crystal  system  theory  lowest Hirshfeld spin population on one F atom  highest Hirshfeld spin population on one F atom
gaseous MoCpF2⁻  triplet, anion of: (cyclopentadienyl)difluoromolybdenum  ωB97X-D3(BJ)  0.08  0.09
gaseous Mo(SiH3)F5⁻  doublet, anion of: pentafluoro(silyl)molybdenum  ωB97X-D3(BJ)  -0.01  0.07
gaseous TaHF4⁺  doublet, rearranged, cation of: tetrafluorohydridotantalum  ωB97X-D3(BJ)  0.01  0.02
gaseous ZrCpF3⁻  doublet, anion of: (cyclopentadienyl)trifluorozirconium  ωB97X-D3(BJ)  0.02  0.04
gaseous [(CuF)2]⁻  doublet, anion of: copper monofluoride dimer  ωB97X-D3(BJ)  0.00  0.05